Computed values

Formula; Space group; System; experimental value; Method; Result
Al5Ag; No. 47; -; -; DFT-r2SCAN; "density 4.140 g/cm³; mean distance to the nearest neighbour 2.813 Å; lattice constant a 2.813 Å; lattice constant b 3.975 Å; lattice constant c 8.710 Å; mean distance from the Al site to its first shell of neighbours 2.837 Å"
Ru4NbWTi2; No. 123; -; -; DFT-r2SCAN; "density 10.84 g/cm³; mean distance to the nearest neighbour 2.680 Å; lattice constant a 4.402 Å; lattice constant c 6.141 Å; mean distance from the W site to its 8 nearest neighbours 2.677 Å"
ScY5N4; No. 12; -; -; DFT-r2SCAN; "density 5.121 g/cm³; mean distance to the nearest neighbour 2.358 Å; lattice constant a 18.18 Å; lattice constant b 3.448 Å; lattice constant c 5.973 Å; β of the conventional cell 109.2 °"
BeCs4Sb2; No. 166; -; -; DFT-r2SCAN; "density 3.656 g/cm³; mean distance to the nearest neighbour 3.176 Å; lattice constant a 6.467 Å; lattice constant c 29.50 Å; mean distance from the Sb site to its first shell of neighbours 2.274 Å"
MgCd2HgS4; I-42m; -; -; DFT-r2SCAN; "density 4.836 g/cm³; mean distance to the nearest neighbour 2.488 Å; lattice constant a 5.826 Å; lattice constant c 11.69 Å; mean distance from the S site to its 4 nearest neighbours 2.527 Å"
In2AsSb; Pmm2; -; -; DFT-r2SCAN; "density 5.573 g/cm³; mean distance to the nearest neighbour 2.707 Å; lattice constant a 4.477 Å; lattice constant b 13.49 Å; lattice constant c 6.310 Å; mean distance from the In site to its 4 nearest neighbours 2.745 Å"
Mg2GeO4; No. 227; +1.5% uniaxial strain along [001]; unstrained Mg2GeO4 (spinel, Fd-3m): density = 4.38 g/cm³; DFT-HSE06; "density 4.358 g/cm³; mean distance to the nearest neighbour 1.861 Å; shortest distance from Ge to its first shell of neighbours 1.781 Å; longest distance from Ge to its first shell of neighbours 1.781 Å; mean transverse strain -0.418 %"
Cu3Au-type Ni3Mn; -; -1% uniaxial strain along [001]; -; DFT-r2SCAN; "density 8.613 g/cm³; mean distance to the nearest neighbour 2.501 Å; shortest distance from Ni to its first shell of neighbours 2.501 Å; longest distance from Ni to its first shell of neighbours 2.518 Å; mean transverse strain 0.366 %"
ScCN2F; No. 63; -; -; DFT-r2SCAN; "density 3.268 g/cm³; mean distance to the nearest neighbour 1.563 Å; lattice constant a 3.157 Å; lattice constant b 9.114 Å; lattice constant c 7.346 Å; mean distance from the Sc site to its 9 nearest neighbours 2.417 Å"
BiYNa2Te3Se; No. 6; -; -; DFT-HSE06; "density 5.418 g/cm³; mean distance to the nearest neighbour 3.022 Å; lattice constant a 7.628 Å; lattice constant b 4.351 Å; lattice constant c 7.857 Å; β of the conventional cell 108.8 °"
MnCuLaGe2; No. 119; -; -; DFT-PBEsol; "density 7.419 g/cm³; mean distance to the nearest neighbour 2.608 Å; lattice constant a 4.166 Å; lattice constant c 10.38 Å; mean distance from the La site to its 16 nearest neighbours 3.273 Å"
PtPdIr2O8; No. 71; -; -; DFT-r2SCAN; "density 10.47 g/cm³; mean distance to the nearest neighbour 1.960 Å; lattice constant a 6.350 Å; lattice constant b 6.367 Å; lattice constant c 6.387 Å; mean distance from Pd to its 6 nearest neighbours 2.023 Å"
PbO2; C2/m; -; PbO2 (plattnerite (tetragonal), P42/mnm): density = 9.4 g/cm³; DFT-r2SCAN; "density 9.010 g/cm³; mean distance to the nearest neighbour 2.164 Å; lattice constant a 15.58 Å; lattice constant b 3.396 Å; lattice constant c 5.018 Å; β of the conventional cell 95.14 °"
ZnHf2C; No. 194; -; -; DFT-r2SCAN; "density 11.07 g/cm³; mean distance to the nearest neighbour 2.439 Å; lattice constant a 3.258 Å; lattice constant c 14.18 Å; mean distance from the Hf site to its 3 nearest neighbours 2.266 Å"
ZnCo2Fe; No. 225; -; -; DFT-r2SCAN; "density 8.718 g/cm³; mean distance to the nearest neighbour 2.455 Å; lattice constant a 5.669 Å; mean distance from the Fe site to its 8 nearest neighbours 2.455 Å"
Al3GaN3As; No. 8; -; -; DFT-r2SCAN; "density 4.172 g/cm³; mean distance to the nearest neighbour 1.971 Å; lattice constant a 12.33 Å; lattice constant b 3.327 Å; lattice constant c 5.819 Å; β of the conventional cell 116.8 °"
AlB4As5; No. 160; -; -; DFT-r2SCAN; "density 4.803 g/cm³; mean distance to the nearest neighbour 2.101 Å; lattice constant a 3.494 Å; lattice constant c 43.65 Å; mean distance from the As site to its first shell of neighbours 2.142 Å"
PbCa2Te3; No. 71; -; -; DFT-HSE06; "density 5.560 g/cm³; mean distance to the nearest neighbour 3.202 Å; mean distance from Pb to its 6 nearest neighbours 3.243 Å"
YAg2RbCl6; No. 148; -; -; DFT-r2SCAN; "density 3.164 g/cm³; mean distance to the nearest neighbour 2.735 Å; lattice constant a 6.826 Å; lattice constant c 23.52 Å; mean distance from the Rb site to its 6 nearest neighbours 3.318 Å"
PdNiZr4; No. 97; -; -; DFT-r2SCAN; "density 7.621 g/cm³; mean distance to the nearest neighbour 2.758 Å; lattice constant a 6.599 Å; lattice constant c 5.303 Å; mean distance from the Pd site to its 10 nearest neighbours 2.779 Å"
Nb3W5; P4/mmm; -; -; DFT-r2SCAN; "density 14.98 g/cm³; mean distance to the nearest neighbour 2.762 Å; lattice constant a 3.207 Å; lattice constant c 12.91 Å; mean distance from the Nb site to its 8 nearest neighbours 2.800 Å"
TlAgGeBr6; No. 149; -; -; DFT-r2SCAN; "density 4.795 g/cm³; mean distance to the nearest neighbour 2.634 Å; lattice constant a 7.040 Å; lattice constant c 6.973 Å; mean distance from the Br site to its first shell of neighbours 2.511 Å"
Sb2CrO2S3; No. 139; -; -; DFT-r2SCAN; "density 5.487 g/cm³; mean distance to the nearest neighbour 2.314 Å; lattice constant a 3.610 Å; lattice constant c 19.68 Å; mean distance from the S site to its first shell of neighbours 2.486 Å"
Bi5SbAs3Se3; No. 8; -; -; DFT-PBEsol; "density 8.522 g/cm³; mean distance to the nearest neighbour 2.926 Å; lattice constant a 7.213 Å; lattice constant b 11.94 Å; lattice constant c 7.682 Å; β of the conventional cell 106.3 °"